First-principles data

rocksalt NaH, +2% biaxial strain in the (001) plane, other dimensions held / LDA / energy relative to the unstrained cell 1.972 meV/atom / mean in-plane stress, positive in tension 1.236 GPa
smithsonite (ZnCO3) (R-3c, no. 167), -0.8% biaxial strain in the (0001) plane / MACE-MPA-0 (machine-learned potential) / energy relative to the unstrained cell 1.021 meV/atom / mean in-plane stress, positive in tension -2.089 GPa
CdB2HfO6 (R-3, no. 148), +2.4% biaxial strain in the (0001) plane / PBEsol / energy relative to the unstrained cell 10.54 meV/atom / mean in-plane stress, positive in tension 6.711 GPa
Ag2CuSn (Pmm2), +2% biaxial strain in the (001) plane, other dimensions held / PBE / energy relative to the unstrained cell 7.401 meV/atom / mean in-plane stress, positive in tension 3.281 GPa
GaAlN2 (P4/mmm), -3% uniaxial strain along [001], other dimensions held / LDA / energy relative to the unstrained cell 11.61 meV/atom / uniaxial stress, positive in tension -15.26 GPa
InAl2PAs2 (Imm2, no. 44), -2.4% biaxial strain in the (010) plane / PET-MAD-S 1.6 (machine-learned potential) / energy relative to the unstrained cell 11.81 meV/atom / mean in-plane stress, positive in tension -3.400 GPa
ordered W0.5Mo0.5S2, atomically thin sheet, +2% uniaxial strain along a shortest lattice vector / PBEsol / energy relative to the unstrained cell 4.539 meV/atom / uniaxial stress, positive in tension 2.586 N/m
Hf3NbO8 (P-4m2, no. 115), -1.6% biaxial strain in the (110) plane / r2SCAN / energy relative to the unstrained cell 8.247 meV/atom / mean in-plane stress, positive in tension -7.471 GPa